{"formula": "Mg2In2S3Te2", "sg": "No. 164", "xc": "BEEF-vdW", "formation energy [eV/atom]": -0.8}
{"formula": "Au2Ag3NiIn2", "sg": "No. 38", "xc": "r2SCAN+rVV10", "remark": "doubtful: it includes the strain energy of another functional's geometry", "formation energy [eV/atom]": -0.1}
{"formula": "ordered CdBe2Se1.5Te1.5", "sg": "No. 156", "xc": "GGA-PBEsol", "formation energy [eV/atom]": -0.4}
{"formula": "Ti2Cu3Ga", "sg": "No. 65", "xc": "BEEF-vdW", "formation energy [eV/atom]": -0.1}
{"formula": "HfTa2Si2C5", "sg": "No. 160", "xc": "r²SCAN", "formation energy [eV/atom]": -0.1}
{"formula": "ordered PbSe0.25S0.75", "sg": "No. 65", "xc": "r²SCAN", "formation energy [eV/atom]": -0.7}
{"formula": "PbCd2SeTe2", "sg": "P3m1", "xc": "r²SCAN", "formation energy [eV/atom]": -0.5}
{"formula": "TaMoRuIr5", "sg": "No. 25", "xc": "mBEEF", "remark": "doubtful: it includes the strain energy of another functional's geometry", "formation energy [eV/atom]": -0.5}